Calculations on S-on-O substitution near the interface between an amorphous HfO2 overlayer and a WS2 monolayer (site in the amorphous HfO2 film, 1.3 Å off interface 1, CN = 3 (Hf)) with r²SCAN+rVV10 (remark: one site in one model; a metastable level in HSE06; includes a wider rearrangement of the stack; the same calculation in HSE06 missed its lab check) yield a trap energy above the valence band of 1L WS2, +2/+1 transition of 0.69 eV.